DFT results

Q: What does HSE06 give for the (001) surface of FePt2 (I41/amd) (5.7 Å film)?
A: The calculated energy gap is 0.00 eV.

Q: What does PBEsol give for the (11-20) facet of Ta2Mo (P-3m1) (9.1 Å thin film)?
A: The calculated energy gap is 0.00 eV.

Q: What does HISS give for L12 PtNi3 (Pm-3m)?
A: The calculated energy gap is 0.00 eV.

Q: What does HSE06 give for NaF3 (R-3m)?
A: The calculated energy gap is 4.47 eV.

Task: estimate the HSE06 result for the (001) facet of KLiO (Cmce) (6.4 Å thin film).
Answer: calculated energy gap 2.98 eV

Task: estimate the HSE06 result for Pb4TeSO10 (Cm).
Answer: calculated energy gap 2.86 eV

Task: estimate the HSE06 result for the (11-20) facet of LaRh2CoGa4 (R-3m) (4.2 Å thin film).
Answer: calculated energy gap 0.00 eV

Task: estimate the HSEsol result for W4Mn5Cr3Ge2Si2 (Fmm2).
Answer: calculated energy gap 0.00 eV

Q: What does SOGGA give for the (10-10) facet of Y3AsS2 (P-3m1) (13.6 Å thin film)?
A: The calculated energy gap is 0.00 eV.

Q: What does HSE06 give for the (001) surface of La4RhIn (C2/c) (11.2 Å film)?
A: The calculated energy gap is 0.00 eV.

Task: estimate the BEEF-vdW result for Hf2ZrTiSe8 (C2/m) (remark: doubtful: the gap is so narrow that the bands may be crossed or inverted).
Answer: calculated energy gap 0.10 eV

Q: What does r2SCAN-L give for the (110) surface of CaPtPdIn (F-43m) (7.1 Å film)?
A: The calculated energy gap is 0.00 eV.

Task: estimate the HSE06 result for the (100) facet of Ca2Mg5Y (I4/mmm) (13.3 Å thin film).
Answer: calculated energy gap 0.00 eV

Q: What does HSE03 give for CoRh2Se2S2 (Imma)?
A: The calculated energy gap is 0.00 eV.

Task: estimate the HSE06 result for a thin film exposing the (110) face of MgZrZn2 (ca. 9 Å thick).
Answer: calculated energy gap 0.00 eV

Q: What does HSE06 give for the (110) surface of Ag2PdSnF8 (P-1) (3.7 Å film)?
A: The calculated energy gap is 3.28 eV.